DFT results

crystal; space group; case; functional; remark; cleavage energy [J/m2]
VSn4Se10; C2/m; two-dimensional crystal, 2 layers; rVV10; doubtful: the cells may differ in a second way, such as a distortion that only some of them made, so their differences needn't come from the stated change; 0.37
Sn4TeS7; P3m1; sheet, 2 layers; PET-OMat-S+D3(BJ) (machine-learned potential); -; 0.33
Sn3S4Se2; R3; two-dimensional crystal, 2 layers; DFT (LDA); -; 0.29
CuTeSeCl; P2_1/c; two-dimensional crystal, 1 layer; r²SCAN+D3(BJ); -; 0.36
NaAlP2Se6; C2; two-dimensional crystal, 1 layer; r²SCAN+D3(BJ); -; 0.27
LuH2Br; R-3m; two-dimensional crystal, 2 layers; rVV10; -; 0.33
WSTe; P6_3mc; two-dimensional crystal, 4 layers; optB88-vdW; -; 0.63
Re2SSe3; P-1; sheet, 2 layers; PET-MAD-S 1.6+D3(BJ) (machine-learned potential); -; 0.41